At the rev-vdW-DF2//r2SCAN+rVV10 level, the reaction O-H* + SiMe(OMe)3 + H2O → O-SiMe(OMe)2* + MeOH + H2O (first ligand exchange) on hydroxylated α-cristobalite SiO₂(101) (single silanols, 4.9 OH/nm²) (slab area 1.63 nm² per cell) (remark: not checked against measurements) shows an E_ads of both molecules co-adsorbed before reaction, negative when bound of -1.72 eV, a ΔE_rxn (separated reactants → separated products) of -0.49 eV, a ΔE_rxn (separated reactants → separated products, best site found) of -0.78 eV, a reaction energy from isolated reactants to adsorbed products (before desorption) of -1.65 eV and an E_des of both gaseous products of 1.16 eV.